Computed values

PbCd2SeTe2 (Cm), neutral Cd vacancy (site 4 of 4), 36-atom cell, from the pure elements by DFT-PBEsol → formation energy 1.90 eV
MgZnTe2 (R3m) by PBE0@PBE → calculated band-gap energy 2.88 eV